Formula, Symmetry, Case, experimental value, Theory, Remark, Result
GeSi2N4, P21/m, "neutral N vacancy (site 2 of 4), cell size N_atoms = 28", -, HSE06, -, calculated largest spacing between adjacent energy levels near the Fermi level 2.320 eV; calculated energy gap between occupied and unoccupied states 0.000 eV
TiGe2O6, C2/c, -, -, r²SCAN, -, effective mass of electrons 1.83 mₑ
IrCoSi2, P21, -, -, PET-OMat-S (machine-learned potential), -, wavenumber of the lowest-lying optical phonon at the Brillouin zone centre (negative if imaginary) 86.37 1/cm
PtNi3Al4, P4/mmm, -, -, SCAN, -, DOS near EF (about ±0.4 eV) 0.385 states/eV per atom
ZnHgTe2 (11-20), P3m1, d_slab = 6.7 Å, -, RPBE+D3(BJ), -, electron affinity 3.40 eV
AlCu2Ag2, I4mm, "neutral Al-on-Cu antisite (13-fold site), cell size N_atoms = 25", -, LAK, -, DOS near EF (about ±0.4 eV) 0.247 states/eV per atom
Mo2Se2TeS, -, two-dimensional (2D) nanosheet, -, PBEsol, doubtful: it includes the strain energy of another functional's geometry, E_mix (reference: MoSeTe and MoSeS sheets of the same type) 26.19 meV/atom
cubic Laves phase Rh2Ca, -, "neutral Rh-on-Ca antisite, calcium-rich, 24 atoms/cell", -, SevenNet-l3i5 (machine-learned potential), -, formation enthalpy 2.84 eV
Zn2CdS2Te, P3m1, "P substitutional on S (site 1 of 4), 1 of 12 replaced", -, PBEsol, -, "lattice parameter along the a axis 4.011 Å; c 20.23 Å; ⟨dNN⟩ (dopant site, 4-fold coordination) 2.405 Å; volume change per atom -0.752 %"
WC-type molybdenum phosphide (11-20), -, d_slab = 9.7 Å, -, PW91, -, electron work function 4.62 eV
SrBaF2I2, Imma, -, -, LAK, doubtful: it includes the strain energy of another functional's geometry, ΔEf -3.28 eV atom⁻¹
AlInN2, P3m1, "Si substitutional on N (next to 3 Al and 1 In), (0001) biaxial strain ε∥ = +1.6% (ordered-cell indexing), 12.5% Si", -, PBEsol, -, "lattice parameter along the a axis 3.360 Å; c 5.682 Å; ⟨dNN⟩ (dopant site, 4-fold coordination) 2.348 Å; volume change per atom 5.268 %"
α-quartz silica (0001), P3221, d_slab = 9.1 Å, "SiO2 (quartz, P3121): mean surface energy 0.78 J/m² (powder)", PBE+D3(BJ), doubtful: it includes the strain energy of another functional's geometry, E_surf 2.33 J m-2
Sr2Sb2BiP, Imma, -, -, r²SCAN, -, theoretical density 5.552 g/cm^3; average nearest-neighbor distance 2.822 Å; lattice parameter along the a axis 6.524 Å; b-axis lattice constant 6.555 Å; c 18.43 Å; mean shortest distance from P to any other atom 2.447 Å
NaLiSe, F-43m, -, -, PET-OMat-S (machine-learned potential), -, cell volume per atom 22.8 Å³/atom
Pt2Si3, P63/mmc, "neutral Si vacancy (4-fold site), 30-atom cell", -, PBE, -, mean outward relaxation of the nearest neighbours around the defect 0.055 Å; maximum displacement of a host atom from its unrelaxed position 0.124 Å